LAK on r2SCAN geometries gives an O atom (bonded to 3 In and 1 Zn; 3.45 Å from the defect) at an O vacancy (charge 0; the missing O was bonded to 2 In and 1 Zn; nearest metals Zn at 1.7 Å, In at 2.1 Å, In at 2.5 Å, Zn at 2.7 Å and In at 3.0 Å) in amorphous In-Zn oxide (In:Zn = 5:1) (remark: such values missed their lab check; a learned potential made the glass; it may ionize in a larger cell) a ¹⁷O quadrupole coupling C_Q (eQV_zz/h) of 5.21 MHz. r2SCAN predicts that (111) cleavage with In replacing Cu atoms at the fracture plane in Cu [Fm-3m, #225] (In in the uncleaved crystal, In areal density 4.52 nm⁻², i.e. 1 per 4 primitive 2D cells, uncharged cell, interlayer spacing 2.06 Å at the cut) (remark: estimated from the stress that remains) has an expansion perpendicular to the sheet of 0.23 angstrom. r2SCAN predicts that a near-interface H_i at the GaAs(001)/pseudomorphic In0.5Ga0.5P interface (0.4 Å into GaAs from interface 1, bonded to 1 P in charge state +1 and to 1 Ga in charge state -1) (remark: one site in one model; one charge is only metastable; the same calculation in HSE06 missed its lab check) has a +1/0 trap level above the GaAs valence band edge of 0.93 eV. HSE06 ΔSCF on r2SCAN+rVV10 geometries gives a surface O atom (bonded to H and Si, and to Ga of the adsorbate; donating an H bond to O; level with the adsorbate-free surface's top heavy atom) beside intact adsorbed Ga2Cl6 on α-cristobalite SiO2(101) with 4.9 Q³ silanols/nm² (adsorbed at a surface density of 0.61 × 10¹⁴ per cm²) (remark: its lab check passed, but had no case like this; partly dissociated, with a bond stretched by over 18%) an E_B(O 1s) (adsorbate-free surface E_vac = 0, calibrated to one experimental line) of 540.02 eV and a ΔBE(O 1s) vs. the substrate peak of 2.07 eV. PBEsol predicts that polar orthorhombic (Pca21) Hf0.25Zr0.75O2 with Sr on 3.12% of the cation sites and compensating vacancies on 1.56% of the O sites (zero stress, single Zr24Hf7SrO63 SQS cell, homogeneous polarization switching with polar and spacer layers interchanged) (remark: not checked against measurements) has a ferroelectric switching barrier of 48.8 meV per formula unit, a total energy change on polarization reversal with the dopant configuration frozen of 19.5 meV per formula unit and a spontaneous polarization P_s (half the switched charge along c) of 49.5 μC cm⁻². optB88-vdW//rev-vdW-DF2 predicts that the reaction Ru(CH3)Cp(CO)2* + O* → Ru(cyclo[CCHCHCHCH])(CH3)(CO)2* + OH* on Ru(0001) precovered with 10.1 O per nm² (lateral cell area: 1.59 nm²) (remark: the same calculation in rev-vdW-DF2 missed its lab check on clean surfaces' barriers; the clean surface's cell may differ in width; it binds differently on the clean surface) has an E_TS(covered) − E_TS(clean), both relative to the gas phase of 2.17 eV. ωB97M-V/SMD//B3LYP-D4 gives B–O bond scission by HF(aq) in the B(OH)2-OSi(OH)3 cluster model of borosilicate glass (2 additional explicit H₂O, etchant at 1 mol L⁻¹, associative reaction path) (remark: this method missed its lab check; the change with temperature is unreliable) an effective activation Gibbs energy at 80 °C (maximum rise above the lowest preceding minimum, reactants included) of 68.8 kJ mol⁻¹ and a log10(k_Eyring/s⁻¹) per bond at 80 °C with 1 mol/L etchant of 2.7. rev-vdW-DF2 predicts that an isolated Ag atom adsorbed on 1L-WSe2 at +3% biaxial strain (remark: the same calculation in r2SCAN+rVV10 missed its lab check on metal adatoms) has an atomic adsorption energy with respect to the isolated atom (negative means binding) of -0.608 eV. DD-PBE0 on HSE06 geometries predicts that the Ge_La-F_O associate in A-La2O3 (charge +1, spin 1/2, on the O site with 6 La at a mean 2.73 Å, about Cs symmetry, nucleus: La with 7 O at 2.34 to 2.70 Å, 3.48 Å from the atom with the most spin) (remark: this charge is never the stable one) has a local spin population from Voronoi analysis of 0.005 electrons. r2SCAN+rVV10 predicts that the reaction Zn(C2H5)2(g) → ZnC2H5* + C2H5* (dissociative adsorption; ZnC2H5 goes to the As atom and C2H5 to the Al atom) at two bonded surface atoms (bare Al and bare As) on pristine (110) facet of AlAs (lateral cell size 1.36 nm²) has a Δμ (outward, per cell), adsorbed products minus pre-step surface of 0.23 e Å. r2SCAN+rVV10 on r2SCAN geometries gives the recoil ejection of H from the surface of 2×1 reconstructed Si0.5Ge0.5(100) surface, each dimer atom bearing one H, with O added at a density of 13.1 per square nanometre (outermost H atom with 1 H-O bond to the surface, recoil along the outward surface normal, 1.22 nm² cell, 0 K) (remark: not checked against measurements) an energy to remove a neutral H atom to infinity without relaxation of 5.24 eV. r2SCAN+rVV10 gives the reaction Cu* + Cl* + iPrOH(g) → Cu vacancy + Cu(OiPr)(g) + HCl(g) at a top Cu atom (originally bonded to 3 Cl) on CuCl surface with (110) orientation (A = 1.60 nm² per surface cell) (remark: this method missed its lab check on which materials etch; the whole slab distorted, so it may not be the real surface) an energy of the overall reaction per atom removed of 4.28 eV. r2SCAN+rVV10 predicts that layered hexagonal (held flat) AlN with Ca on 16.7% of the cation sites and Hf on 16.7% of the cation sites (clamped to the wurtzite phase's (0001) plane at 0% biaxial strain, one quasi-random Al32Ca8Hf8N48 cell) (remark: not checked against measurements) has an a-axis lattice parameter of 3.298 angstrom and a c of 4.645 angstrom. PBEsol ΔSCF on r2SCAN+rVV10 geometries gives a Zn atom (in C2H5Zn; bonded to C, and to 3 O of the surface) of the adsorbed product of the step O-H* + ZnEt2 → O-ZnEt* + C2H6 on hydroxylated m-HfO2(-111) surface with terminal OH, bridging OH and H2O coverages of 2.3, 2.3 and 2.3 nm⁻² (adsorbed at a surface density of 0.76 × 10¹⁴ per cm²) (remark: not checked against measurements; the product may have lower forms) a Zn 2p3/2 core-level shift vs. Zn bonded to 2 C in gas-phase diethylzinc of -2.24 eV. HSE06 gives the V_As-Si_As associate in ZB GaAs (charge +1, spin 1/2, about Cs symmetry, nucleus: As with 4 Ga at 2.45 to 2.48 Å, 2.45 Å from the atom with the most spin) (remark: this charge is never the stable one) a ⁷⁵As nuclear quadrupole coupling constant of 23.9 MHz, an EFG asymmetry parameter η of 0.43, a local spin population from Voronoi analysis of 0.040 electrons, a l = 0 projected spin population in the atom's PAW sphere of 0.002 electrons, a l = 1 component of the spin population in the atom's PAW sphere of 0.016 electrons and a d-orbital spin population in the atom's PAW sphere of 0.001 electrons. transition-state theory on PBE0-D3(BJ) on r2SCAN+rVV10 geometries predicts that one Ne atom in amorphous phase of Y2Si2O7 (remark: not checked against measurements; a learned potential made the glass; uncertain by an order of magnitude or more; a real film may be far more permeable) has a dilute-gas permeability at 25 °C (log10 of the value in mol/(m s Pa), median of 5 cells) of -49.1, a dilute-gas permeability at 200 °C (log10 of the value in mol/(m s Pa), median of 5 cells) of -36.0, a dilute-gas permeability at 400 °C (log10 of the value in mol/(m s Pa), median of 5 cells) of -29.4 and a dilute-gas permeability at 900 °C (log10 of the value in mol/(m s Pa), median of 5 cells) of -22.7.